First-principles data

Formula & System & Functional & Remark & S 2p3/2 XPS peak position on a binding-energy scale zeroed at the adsorbate-free surface's vacuum level and calibrated with one measured line [eV] \\
\hline
unpassivated silicon (100) in the p(2×2) tilted-dimer structure & S atom (in SH; bonded to H, and to Si of the surface) of reacted H2S (split into SH (on Si) and H (on Si)), coverage 0.85 per nm² & r2SCAN ΔSCF on r2SCAN+rVV10 geometries & its lab check passed, but had no case like this; other products may be lower & 167.16 \\